DFT results

GGA-PBEsol run on Fe2GeO5 [Cmcm], (001) surface plane, 9.4 Å film finished: net magnetization = 1.01 μB/atom
HSE run on PtCu4, (001) slab, about 7 Å thick, with Fe for the outermost Cu finished: net magnetization = 1.37 μB/atom